Calculated properties

galena (lead sulphide), C interstitial (Cᵢ), under the most favourable growth conditions for the dopant, Δμ_C = 0 eV relative to the elemental phase | r2SCAN+rVV10 with HSE06 band edges (remark: a lower state may be missing; not checked against measurements) | energy of defect formation with the Fermi level at the gap centre 4.42 eV
Ge dangling bond backed by two Si and one Ge near the interface of SiO₂ on relaxed Si₀.₂₅Ge₀.₇₅(001), 1.4 Å into the Si0.25Ge0.75 from interface 1, total charge 0, reaction: Ge-H → bare Ge + H in a nearby bond | HSE06 hybrid DFT (remark: one path at one site in one model; more than one step, with one saddle converged; this method missed its lab check) | barrier for the forward reaction 2.22 eV | reverse activation energy 0.64 eV
6L MoS₂ (AbA BcB AbA BcB CaC BcB), stacking order: bottom → top, anions: uppercase | HSE06 on r2SCAN+rVV10 geometries (remark: not checked against measurements) | CBM weight on layer 5 from the bottom 0.00 % | CBM weight on layer 6 from the bottom 0.00 %
Ir(hfac)(CO)₂/H₂ thermal ALD process for Ir on Ir(211), doses: 10 Pa for 2 s then 100 Pa for 10 s, with 5 s purges, hfac: hexafluoroacetylacetonate | a mean-field microkinetic model on rev-vdW-DF2 (worse than guessing on published processes) (remark: this model missed its lab check; every site acts as a step edge in the model; the precursor already loosens a ligand as it lands; the model has no sink for the precursor's carbon, so any that stays limits growth; no sign that the precursor is stable; the precursor may go on decomposing, so the real window may end far lower; the film may be impure) | upper bound of the ALD temperature window, 50–400 °C scan 400 °C
HfZrO₄ (hafnium zirconate) in Pc, W replacing Hf next to Sr replacing Hf (W_Hf–Sr_Hf), polar orthorhombic phase, Hf and Zr in alternate (001) planes, charge +1, spin 1/2, about C1 symmetry, nucleus: Sr with 8 O at 2.31 to 3.04 Å, part of the defect, 2.32 Å from the atom with the most spin | HSE06 hybrid DFT (remark: this charge is never the stable one; the isotropic part lacks core polarization) | ⁸⁷Sr A-tensor principal component with the smallest absolute value -12.4 MHz | intermediate-magnitude principal value of the ⁸⁷Sr hyperfine tensor -12.5 MHz | ⁸⁷Sr hyperfine principal component A_zz (largest in magnitude) -33.1 MHz
gas-phase conversion of Si(CH₃)₂(NH₂)₂ to Si(CH₃)(NH₂)₃ via protonolysis by NH₃ with release of CH₄ | transition-state theory with Eckart tunneling on ωB97M-V//ωB97X-D3(BJ) (remark: this method missed its lab check on rates) | log10 rate constant (cm3 molecule-1 s-1, 100 °C, high-P limit) -39.0 | log10 rate constant (cm3 molecule-1 s-1, 200 °C, high-P limit) -33.9 | log10 rate constant (cm3 molecule-1 s-1, 300 °C, high-P limit) -30.4 | log10 rate constant (cm3 molecule-1 s-1, 400 °C, high-P limit) -28.0
inward diffusion of F at the Ru(0001) surface, the most weakly bound atom of an adsorbed layer of 5.2 F atoms/nm² (3 per cell), with the others left on the surface, from its most stable site on the surface to that 2.15 to 4.3 Å deep | rev-vdW-DF2 (remark: not checked against measurements; the saddle leads to a state with a displaced host atom; the saddle leads to a state with another adatom moved) | overall activation energy (no ZPE) 7.82 eV | zero-point energy correction to the barrier 0.03 eV | frequency factor at 300 °C 5.1e+11 s⁻¹
RhCl(PF₃)₂* + B* → Rh(PF₃)₂* + BCl* on Rh(211) (11.2 B/nm² precoverage), 1.78 nm² surface supercell | rev-vdW-DF2 | Rh-Cl bond length in the transition state (breaking bond) 2.78 Å | length of the forming Cl-B bond in the transition state 2.54 Å | imaginary frequency of the transition state (magnitude, rigid slab) 119 cm^-1 | net QTAIM charge on the adsorbate in the transition state -0.20 e | zero-point vibrational energy correction to the forward reaction barrier -0.04 eV